DFT results

compound & case & method & remark & Ea,diff [eV] \\
\hline
single Br atom inserted into amorphous WSi2 & in one cell, at the highest saddle of the easiest endless path, with nearby atoms Si 2.40, W 2.48, Si 2.50, Si 2.57, Si 2.72 Å away, without zero-point energy & r2SCAN & not checked against measurements; a site's energy may be too low, if the glass itself settled; a most stable site has a host atom moved to another place, and a lower one may have been missed; for H in metallic glasses such barriers are mostly above the measured ones; a learned potential made the glass & 3.77 \\
single O atom inserted into amorphous Ni55W45 & average over simulation cells, zero-point energy not included & r2SCAN & not checked against measurements; the glass itself settled at a site, which makes this unsure; a cell of the glass isn't fully settled; the settled glass's own saddles weren't calculated, which makes the barrier unsure; a most stable site has a host atom moved to another place, and a lower one may have been missed; for H in metallic glasses such barriers are mostly above the measured ones; a learned potential made the glass & 1.93 \\
single C atom inserted into amorphous W4N & average over simulation cells, zero-point energy not included & PBEsol on rescaled r2SCAN geometries & not checked against measurements; the glass itself settled at a site, which makes this unsure; a cell of the glass isn't fully settled; the settled glass's own saddles weren't calculated, which makes the barrier unsure; a most stable site has a host atom moved to another place, and a lower one may have been missed; for H in metallic glasses such barriers are mostly above the measured ones; a learned potential made the glass & 2.47 \\
single O atom inserted into amorphous Mo2C & average over simulation cells, zero-point energy not included & RPBE on rescaled r2SCAN geometries & not checked against measurements; a most stable site has a host atom moved to another place, and a lower one may have been missed; for H in metallic glasses such barriers are mostly above the measured ones; a learned potential made the glass & 2.34 \\
single Ar atom inserted into amorphous Ta2N & average over simulation cells, zero-point energy not included & r2SCAN & not checked against measurements; the glass itself settled at a site, which makes this unsure; the chain of hops may not join up in DFT; a most stable site has a host atom moved to another place, and a lower one may have been missed; leaves out a cell with no converged saddle; for H in metallic glasses such barriers are mostly above the measured ones; a learned potential made the glass & 5.41 \\
single B atom inserted into amorphous Ta4N5 & in one cell, at the highest saddle of the easiest endless path, with nearby atoms N 1.44, N 1.46, Ta 2.36, Ta 2.39, Ta 2.41, Ta 2.62, Ta 2.77 Å away, without zero-point energy & PBEsol on rescaled r2SCAN geometries & not checked against measurements; a most stable site has a host atom moved to another place, and a lower one may have been missed; the chain of hops may not join up in DFT; for H in metallic glasses such barriers are mostly above the measured ones; a learned potential made the glass & 3.14 \\
single B atom inserted into amorphous Ta2N & average over simulation cells, zero-point energy not included & RPBE on rescaled r2SCAN geometries & not checked against measurements; a most stable site has a host atom moved to another place, and a lower one may have been missed; an unconverged hop may be higher; a site's energy may be too low, if the glass itself settled; for H in metallic glasses such barriers are mostly above the measured ones; a learned potential made the glass & 3.09 \\
single F atom inserted into amorphous TaC & single supercell, highest saddle of the minimax percolating path, d(Ta) = 1.97, 2.12 Å, d(C) = 2.15 Å, ZPE-uncorrected & r2SCAN & not checked against measurements; a site's energy may be too low, if the glass itself settled; a most stable site has a host atom moved to another place, and a lower one may have been missed; an unconverged hop may be higher; for H in metallic glasses such barriers are mostly above the measured ones; a learned potential made the glass & 3.73 \\
single Ar atom inserted into amorphous WN & average over simulation cells, zero-point energy not included & r2SCAN & not checked against measurements; a most stable site has a host atom moved to another place, and a lower one may have been missed; leaves out a cell with no converged saddle; for H in metallic glasses such barriers are mostly above the measured ones; a learned potential made the glass & 4.87 \\